Simulation summary

crystal  case  method  remark  mean nearest-neighbour distance of hafnium [Å]  minimum nearest-neighbour distance of Hf [Å]  d_max(Hf–NN) [Å]  displacement of the Hf atom from its ideal lattice site [Å]  average bond length of the replaced host atom before doping [Å]
SnO2 (P42/mnm) doped on the Sn site at an atomic ratio Hf/(Hf + Sn) = 3.12% (8.6×10²⁰ cm⁻³)  periodic array of neutral dopants, at the undoped r2SCAN lattice, site symmetry mmm  DFT-r2SCAN  not checked against measurements  2.071  2.068  2.072  0.00  2.064